Calculated properties

r²SCAN predicts that Zr2CH [P3m1] (no spin) has a calculated density of 6.11 g/cm^3, an E_coh of 6.15 eV/atom and an electronic DOS g(EF) of 0.639 per eV per atom. r²SCAN predicts that inverse perovskite Ca3TlN has a magnetic moment per atom of 0.00 μB/atom. the RPA on formation and cohesion (on r2SCAN's orbitals) gives Zr8C4O [No. 115] a RPA atomization energy per atom of 7.09 eV/atom. r²SCAN predicts that a (100) slab of TlGa7Al24N32 (thallium gallium aluminum nitride) [No. 8] has an E_surf of 2.09 J m⁻².